Simulation summary

Within r2SCAN meta-GGA, the (0001) surface of Ti3Pd2C2 (R-3m) (slab: large) is found to have an adsorption energy of F by r2SCAN of 0.15 eV.
HfZr2PS4 (R-3m) was studied in r2SCAN meta-GGA, where its density equals 4.82 g/cm³, its energy above competing phases equals 20 meV/atom, its cohesive energy equals 5.84 eV/atom and its states at Fermi level equals 0.21 per eV per atom.